Simulation summary

formula & space group & system & functional & result \\
\hline
Cs2NaBi & P63/mmc & - & HSE06 & calculated Eg (direct) 0.542 eV; shear modulus (VRH average) 6.18 GPa; E_VRH 15.31 GPa; single-crystal elastic constant C11 20.93 GPa; single-crystal elastic constant C12 7.49 GPa; single-crystal elastic constant C13 5.91 GPa \\
OsCoBa2O6 & P4/mmm & ordered P4/mmm structure with 33% unlike-atom pairs & MVS & net magnetic moment μ 0.32 μ_B/atom \\